Se substituting for Te in Co2AuTe4 (space group I41/amd) (1 in 16) was studied in r²SCAN, where its substitution energy E_sub equals -0.07 eV.
A neutral vacancy on the O sublattice (next to 1 Cd and 3 Mg) in MgCdZn2O4 (space group R3m) (supercell of 32 atoms) was studied in r²SCAN, where its mean outward relaxation of the nearest neighbours around the defect equals -0.043 Å and its maximum host-atom displacement equals 0.365 Å.
Ti5WGe2Si2(010) surface (space group Cmmm) (film thickness 8.7 Å) was studied in HSE06, where its work function Φ equals 3.85 eV.
Within r2SCAN+rVV10, Mg4MnPd5(110) surface (space group P4/mmm) (film thickness 8.5 Å) (remark: not the ground state) is found to have a surface formation energy of 1.51 J m-2.
Within r²SCAN, substitutional Mn on the Mg site in MgCu2Zn4 (space group I4/mmm) (1 in every 4 substituted) is found to have a mean density of states in a window of roughly ±0.4 eV centred on E_F of 0.278 states/eV per atom, a degree of spin polarisation around E_F of -2.42 %, a total spin magnetic moment of the cell of 3.656 Bohr magnetons and a maximum local spin moment of 4.044 Bohr magnetons.
Pd3S2(10-11) surface (space group R32) (film thickness 8.7 Å) was studied in HSE06 (remark: doubtful: it includes the strain energy of another functional's geometry), where its surface formation energy equals 0.48 J m-2.
MoReS3Te (space group Pm) was studied in rVV10, where its mean density of states in a window of roughly ±0.2 eV centred on E_F equals 0.643 states/eV per atom, its G_Hill equals 23.14 GPa, its Hill Young's modulus E_H equals 59.59 GPa and its isotropic Poisson ratio (VRH) equals 0.287.
Within PBEsol, neutral antisite Sr on the Ir sublattice in Sr2CeIrO6 (space group P21/c) (supercell of 40 atoms) (remark: doubtful: differences from other cells or methods may come from unequal k-meshes, smearings or other settings) is found to have a maximum local spin moment of 0.676 Bohr magnetons.
Substitutional B on the C site in tetragonal YC2 (space group I4/mmm) (1 in every 16 substituted) was studied in HISS, where its mean density of states in a window of roughly ±0.4 eV centred on E_F equals 0.213 states/eV per atom.
Within HSE06, NaCl-type RaO(110) surface (film thickness 10.0 Å) is found to have an average nearest-neighbour interatomic distance of 2.685 Å, an extent of the slab's atomic coordinates along the surface normal of 7.929 Å and a shortest nearest-neighbor distance of 2.616 Å.
Within r²SCAN, a neutral Ge-on-Si antisite in Sr2AgGeSi2 (space group Fmmm) (24-atom cell, from the pure elements) is found to have a formation energy E_f of -0.13 eV.
Ni7Li3Cu2 (space group Pmm2) was studied in HSE06, where its computed band gap equals 0.00 eV.